According to r2SCAN meta-GGA, Sc4Rh2Cu3 (C2/m) has a wavelength of the reflectance dip of 510 nm and a reflectivity at the dip of 39 %.
According to r2SCAN meta-GGA, V3Ga (P4/mmm) has a wavelength of the reflectance dip of 480 nm and a reflectivity at the dip of 54 %.